We ran HSE06+D3(BJ) on Sn₂MgO₃ (Pmn2₁, No. 31) and found that its theoretical band gap is 1.8 eV.
We ran r²SCAN+D3(BJ) on γ-N (pressure: 4 GPa) and found that its hole mass (harmonic mean over directions) is 3.379 m_e.
We ran TPSS on WRh₂Ga (I4/mmm, No. 139) and found that its density of states within about 0.2 eV of the Fermi level is 0.758 states/eV per atom and its mean Fermi velocity is 3.155 10⁵ m/s.
When Zr₄NiIrGe₂Si₂ (Cm, No. 8) is calculated with PET-OMat-S (machine-learned potential), the shear modulus (Hill average) is 81.05 GPa, the Young's modulus (Hill average) is 206.2 GPa, the Poisson's ratio (Hill average) is 0.272, the longitudinal speed of sound in a polycrystal is 5.702 km/s, the transverse speed of sound in a polycrystal is 3.191 km/s and the elastic Debye temperature is 410.9 K.